Computed values

Calculations on Mo3Ni [Cmmm] with MACE-MPA-0 (machine-learned potential) yield a formation energy of 0.04 eV per atom.
With r2SCAN+SOC, we obtain for ordered ScSi1.5Ge0.5 [R-3m] a formation energy of -0.22 eV per atom.